An O atom (bonded to 2 In and 1 Ga; 3.83 Å from the defect) at an O vacancy (charge +2; the missing O was bonded to 2 In, 1 Ga and 1 Zn; nearest metals Ga at 2.0 Å, Zn at 2.0 Å, In at 2.2 Å, In at 2.7 Å and In at 2.8 Å) in amorphous InGaZnO4 of low density (5.53 g/cm³) was studied in LAK on r2SCAN geometries (remark: such values missed their lab check; a learned potential made the glass), where its quadrupole coupling C_Q of ¹⁷O equals 4.18 MHz.